Computed values

C14H12BNO8 (space group P-1)
functional: r2SCAN+rVV10
splitting of the top two valence bands: 0.02 eV

monoclinic SrP₂ (space group P2₁/c, #14)
functional: r²SCAN
splitting of the top two valence bands: 0.21 eV

tetragonal In₂SrSe₄ (space group I422, #97)
functional: r2SCAN+rVV10
splitting of the top two valence bands: 0.05 eV

C14H30N8O4Pt (space group P-1)
functional: r2SCAN+rVV10
splitting of the top two valence bands: 0.85 eV

monoclinic MgLiBrCl₂ (space group P2₁/m, #11)
functional: r2SCAN+rVV10
splitting of the top two valence bands: 0.00 eV

Ag2In2SnS6 (space group C2/m)
functional: r²SCAN
splitting of the top two valence bands: 0.30 eV

alpha-Cs2MoO4 (space group Pnma)
functional: r²SCAN
splitting of the top two valence bands: 0.00 eV

orthorhombic ScCuOS (space group P222₁, #17)
functional: r²SCAN
splitting of the top two valence bands: 0.00 eV

monoclinic Bi₂YK₃Se₆ (space group C2/m, #12)
functional: r2SCAN+rVV10
splitting of the top two valence bands: 0.19 eV

rhombohedral Ho₂GeI₂ (space group R3̄m, #166)
functional: r2SCAN+rVV10
splitting of the top two valence bands: 0.00 eV

triclinic Al₂SrB₂₈ (space group P1, #1)
functional: r²SCAN
splitting of the top two valence bands: 0.07 eV

orthorhombic BiNa₅Se₄ (space group Immm, #71)
functional: r2SCAN+rVV10
splitting of the top two valence bands: 0.28 eV

trigonal ZrHg₃S₂Cl₆ (space group P3̄m1, #164)
functional: r2SCAN+rVV10
splitting of the top two valence bands: 0.00 eV

rhombohedral VSrLi₃N₃ (space group R3̄, #148)
functional: r²SCAN
splitting of the top two valence bands: 0.17 eV

Rb2GeSi3O9 (space group P63/m)
functional: r²SCAN
splitting of the top two valence bands: 0.00 eV

orthorhombic Sm₂BaS₄ (space group Pnma, #62)
functional: r2SCAN+rVV10
splitting of the top two valence bands: 0.00 eV

AlSn4Se6 (space group P1)
functional: r2SCAN+rVV10
splitting of the top two valence bands: 0.59 eV

rhombohedral BaSeF₆ (space group R3̄m, #166)
functional: r²SCAN
splitting of the top two valence bands: 1.99 eV

orthorhombic C₈H₅NO₄ (space group Pna2₁, #33)
functional: r2SCAN+rVV10
splitting of the top two valence bands: 0.00 eV

trigonal MgBa₃Si₂O₈ (space group P3̄, #147)
functional: r²SCAN
splitting of the top two valence bands: 0.00 eV

rhombohedral CdBa₂B₆O₁₂ (space group R3̄, #148)
functional: r²SCAN
splitting of the top two valence bands: 0.08 eV

monoclinic BaTe₃O₇ (space group P2₁/c, #14)
functional: r²SCAN
splitting of the top two valence bands: 0.00 eV

Na3SiS3 (space group P21/c)
functional: r²SCAN
splitting of the top two valence bands: 0.10 eV

C10H8FNO2S (space group P-1)
functional: r2SCAN+rVV10
splitting of the top two valence bands: 0.06 eV

C26H28N6O4S2 (space group P-1)
functional: r2SCAN+rVV10
splitting of the top two valence bands: 0.08 eV

triclinic HfNa₄O₄ (space group P1̄, #2)
functional: r²SCAN
splitting of the top two valence bands: 0.00 eV

monoclinic Th₂CBr₃ (space group C2/m, #12)
functional: r2SCAN+rVV10
splitting of the top two valence bands: 1.91 eV

trigonal Mg₂Cs₃GeBr₉ (space group P3̄m1, #164)
functional: r2SCAN+rVV10
splitting of the top two valence bands: 0.43 eV

rhombohedral Sn₂AgNaCl₆ (space group R3, #146)
functional: r2SCAN+rVV10
splitting of the top two valence bands: 0.10 eV

C12H22N10O8 (space group P-1)
functional: r2SCAN+rVV10
splitting of the top two valence bands: 0.00 eV

cubic In₃LiCl₆ (space group Fm3̄m, #225)
functional: r2SCAN+rVV10
splitting of the top two valence bands: 0.06 eV

tetragonal Ti₂Y₂O₅Se₂ (space group I4/mmm, #139)
functional: r²SCAN
splitting of the top two valence bands: 0.00 eV